Within PBEsol on HSE06 geometries, a defect pair of B incorporated on the Ga sublattice and a vacancy on the Ga sublattice in zincblende GaAs (charge 0, spin 3/2, about Cs symmetry, nucleus: As with 1 B at 2.13 Å and 2 Ga at 2.49 to 2.50 Å, with the most spin) (remark: the ground state is unsure; not a gapped ground state in this method; the isotropic part lacks core polarization; in a test radical the isotropic part was over 25% off the all-electron value) is found to have a Fermi contact hyperfine constant of ⁷⁵As of 58.9 MHz and an axial component T of the As-75 hyperfine tensor (A∥ = a_iso + 2T) of 43.7 MHz.